First-principles data

Na2OsF6 (space group P-31m)
functional: DFT-r2SCAN
magnitude of ms(Os) with SOC: 0.95 Bohr magnetons

Sn2MoO6 (space group P42/mnm)
functional: r2SCAN+U
magnitude of ms(Mo) with SOC: 1.13 Bohr magnetons

monoclinic CrAu2 (space group C2/m, No. 12)
functional: DFT-r2SCAN
magnitude of ms(Cr) with SOC: 3.68 Bohr magnetons

orthorhombic Ta6Mn5Co (space group Immm, No. 71)
functional: DFT-r2SCAN
magnitude of ms(Co) with SOC: 1.58 Bohr magnetons
total spin magnetic moment with spin-orbit coupling: 1.69 μB per formula unit

rhombohedral Mg2RhIrO6 (space group R3, No. 146)
functional: DFT-r2SCAN
magnitude of ms(Rh) with SOC: 0.23 Bohr magnetons
magnitude of ms(Ir) with SOC: 0.56 Bohr magnetons
total spin magnetic moment with spin-orbit coupling: 1.66 μB per formula unit

CrI2 (space group C2/m)
functional: r2SCAN+U+rVV10
magnitude of ms(Cr) with SOC: 3.74 Bohr magnetons

rhombohedral Hf3MnCo8 (space group R3m, No. 160)
functional: DFT-r2SCAN
magnitude of ms(Hf) with SOC: 0.30 Bohr magnetons
magnitude of ms(Mn) with SOC: 3.78 Bohr magnetons
total spin magnetic moment with spin-orbit coupling: 13.42 μB per formula unit

CsK2PuCl6 (space group R3)
functional: r2SCAN+U
magnitude of ms(Pu) with SOC: 4.56 Bohr magnetons
total spin magnetic moment with spin-orbit coupling: 4.85 μB per formula unit

tetragonal Eu2CuTe4 (space group P-4m2, No. 115)
functional: r2SCAN+rVV10
magnitude of ms(Eu) with SOC: 6.75 Bohr magnetons
total spin magnetic moment with spin-orbit coupling: 13.51 μB per formula unit

tetragonal LaUZn2Sb2O2 (space group P4mm, No. 99)
functional: DFT-r2SCAN
magnitude of ms(U) with SOC: 2.12 Bohr magnetons

CoU2S5 (space group C2/c)
functional: DFT-r2SCAN
magnitude of ms(Co) with SOC: 1.19 Bohr magnetons
magnitude of ms(U) with SOC: 1.74 Bohr magnetons
total spin magnetic moment with spin-orbit coupling: 4.80 μB per formula unit

cubic MnNiPtGa (space group F-43m, No. 216)
functional: DFT-r2SCAN
magnitude of ms(Mn) with SOC: 3.86 Bohr magnetons
magnitude of ms(Ni) with SOC: 0.56 Bohr magnetons
magnitude of ms(Pt) with SOC: 0.23 Bohr magnetons
total spin magnetic moment with spin-orbit coupling: 4.67 μB per formula unit

orthorhombic TiNiPd2Pt2 (space group Pmc21, No. 26)
functional: DFT-r2SCAN
magnitude of ms(Ni) with SOC: 0.39 Bohr magnetons
total spin magnetic moment with spin-orbit coupling: 0.42 μB per formula unit

cubic FrEuF3 (space group Pm-3m, No. 221)
functional: DFT-r2SCAN
magnitude of ms(Eu) with SOC: 6.68 Bohr magnetons
total spin magnetic moment with spin-orbit coupling: 6.97 μB per formula unit

orthorhombic Ca2NpS4 (space group Pbam, No. 55)
functional: DFT-r2SCAN
magnitude of ms(Np) with SOC: 2.77 Bohr magnetons
total spin magnetic moment with spin-orbit coupling: 2.87 μB per formula unit

orthorhombic CsSrHgF6 (space group Imma, No. 74)
functional: DFT-r2SCAN
magnitude of ms(Hg) with SOC: 0.32 Bohr magnetons

ZrVW (space group Imma)
functional: DFT-r2SCAN
magnitude of ms(V) with SOC: 0.35 Bohr magnetons

orthorhombic Tl2CuBr3Cl (space group Immm, No. 71)
functional: r2SCAN+rVV10
magnitude of ms(Cu) with SOC: 0.45 Bohr magnetons

cubic Cm2Zr2O7 (space group Fd-3m, No. 227)
functional: DFT-r2SCAN
Cm spin moment magnitude (with SOC): 6.20 Bohr magnetons

orthorhombic FeOTe (space group Cmmm, No. 65)
functional: DFT-r2SCAN
magnitude of ms(Fe) with SOC: 3.39 Bohr magnetons

BaCuFeCmO5 (space group P4mm)
functional: r2SCAN+U
magnitude of ms(Cu) with SOC: 0.59 Bohr magnetons
magnitude of ms(Fe) with SOC: 3.69 Bohr magnetons
Cm spin moment magnitude (with SOC): 6.29 Bohr magnetons

cubic Fr2AgAmBr6 (space group Fm-3m, No. 225)
functional: r2SCAN+rVV10
magnitude of ms(Am) with SOC: 5.66 Bohr magnetons

Ra2NiNpO6 (space group Fm-3m)
functional: r2SCAN+U
magnitude of ms(Ni) with SOC: 1.68 Bohr magnetons
magnitude of ms(Np) with SOC: 1.12 Bohr magnetons
total spin magnetic moment with spin-orbit coupling: 2.94 μB per formula unit

cubic Fr2NaGdI6 (space group Fm-3m, No. 225)
functional: r2SCAN+rVV10
magnitude of ms(Gd) with SOC: 6.97 Bohr magnetons
total spin magnetic moment with spin-orbit coupling: 6.97 μB per formula unit